First-principles data

Task: estimate the r2SCAN result for tetragonal BaO₃Ti (biaxial ε∥ = -2.4%, (110) plane).
Answer: lowest optical phonon at the zone centre (negative if imaginary) -122.8 cm⁻¹, mean electronic relative permittivity 5.688 and long-wavelength refractive index (mean over directions) 2.385
Experimentally, unstrained BaO3Ti (P4mm) has an electronic permittivity of 5.8 (square of refractive index) and a refractive index of 2.365 (at 546 nm).

Task: estimate the HISS result for AsBa₃N (P6₃/mmc) (remark: doubtful: the cell is unstable against strain in DFT).
Answer: elastic constant C11 69.02 GPa, elastic constant C12 15.75 GPa, elastic constant C13 9.17 GPa, elastic constant C33 85.81 GPa and elastic constant C44 -10.25 GPa